Q: What does ωB97X-D3(BJ) give for the transition state of the gas-phase ligand exchange Ti(CH3)2Cp2 + AlCl3 → Ti(CH3)2CpCl + AlCpCl2 (S = 0 pathway, step 1 of 2)?
A: The Al-C distance (bond that the reaction forms) is 2.10 Å and the Al-C Mayer bond order (bond that the reaction forms) is 0.68.

Q: What does ωB97X-D3(BJ) give for an intermediate of the gas-phase ligand exchange Mo(CH2CHCH2)Cp(CO)2 + AlH(CH3)2 → MoHCp(CO)2 + Al(CH2CHCH2)(CH3)2 (singlet spin state, old bonds retained alongside the new)?
A: The Al-C distance (bond that the reaction forms) is 1.99 Å and the Al-C Mayer bond order (bond that the reaction forms) is 0.98.